single Y atom on defective monolayer h-BN (free-standing, 4-atom vacancy: one N and its three first neighbours) was studied in r2SCAN+rVV10 (remark: not checked against measurements; leaving the opening costs more), where its penetration barrier through the sheet from the landing site equals 0.01 eV.
Within RPBE on r2SCAN+rVV10 geometries, one Al atom on free-standing pristine monolayer InSe (remark: not checked against measurements) is found to have a penetration barrier through the sheet from the landing site of 0.96 eV.
one Mo atom on defect-free freestanding single-layer 1T-PtSe<sub>2</sub> was studied in r2SCAN+rVV10 (remark: not checked against measurements; a trap on the path costs more to leave), where its penetration barrier through the sheet from the landing site equals 0.06 eV.
one Ru atom on a free-standing 1H-WSe<sub>2</sub> sheet with an O impurity on one Se site of the upper surface was studied in r2SCAN+rVV10 (remark: not checked against measurements; a trap on the path costs more to leave; assumes that the spin changes freely), where its penetration barrier from above, relative to the landing site equals 1.38 eV and its through-sheet diffusion barrier from below, starting at the landing site equals 1.52 eV.
one Sn atom on defect-free freestanding single-layer 1T-PtSe<sub>2</sub> was studied in RPBE on r2SCAN+rVV10 geometries (remark: not checked against measurements; a trap on the path costs more to leave), where its penetration barrier through the sheet from the landing site equals 1.64 eV.
single Cu atom on free-standing ML 1H-MoS<sub>2</sub> with one empty S column was studied in RPBE on r2SCAN+rVV10 geometries (remark: not checked against measurements), where its penetration barrier through the sheet from the landing site equals 3.41 eV.
one Rh adatom on free-standing 1L 1H-MoS<sub>2</sub> with one substitutional Nb (Nb_Mo) was studied in HSE06+rVV10 on r2SCAN+rVV10 geometries (remark: not checked against measurements; assumes that the spin changes freely), where its penetration barrier through the sheet from the landing site equals 4.00 eV.
one K atom on free-standing monolayer 1H-WSe2 with a vacancy of one W and three of its Se neighbours (cut from the upper face) was studied in rev-vdW-DF2 on r2SCAN+rVV10 geometries (remark: not checked against measurements), where its penetration barrier from above, relative to the landing site equals 2.39 eV and its through-sheet diffusion barrier from below, starting at the landing site equals 2.36 eV.
Within r2SCAN+rVV10, one Ca atom on suspended single-layer 1H-MoS<sub>2</sub> with a vacancy cluster of one Mo plus three nearest-neighbour S atoms, cut from the top face (remark: not checked against measurements; leaving the opening costs more) is found to have a penetration barrier from above, relative to the landing site of 1.24 eV and a through-sheet diffusion barrier from below, starting at the landing site of 1.31 eV.
one Rh atom on free-standing pristine monolayer 1T-PtSe2 was studied in rev-vdW-DF2 on r2SCAN+rVV10 geometries (remark: not checked against measurements; may not be converged; a trap on the path costs more to leave), where its penetration barrier through the sheet from the landing site equals 1.05 eV.
Within HSE06+rVV10 on r2SCAN+rVV10 geometries, single Na atom on freestanding 1T-ZrS<sub>2</sub> monolayer with one S vacancy in the top S layer (remark: not checked against measurements; a trap on the path costs more to leave) is found to have a penetration barrier from above, relative to the landing site of 2.73 eV and a through-sheet diffusion barrier from below, starting at the landing site of 3.00 eV.
one Mo atom on a substrate-free 1H-NbS<sub>2</sub> single layer with an isolated S vacancy in the upper atomic plane of S was studied in r2SCAN+rVV10 on rev-vdW-DF2 geometries (remark: not checked against measurements; a trap on the path costs more to leave; from below, a trap on the path costs more to leave; noisy, as this method makes the sheet falsely magnetic), where its penetration barrier from above, relative to the landing site equals 1.67 eV and its through-sheet diffusion barrier from below, starting at the landing site equals 1.73 eV.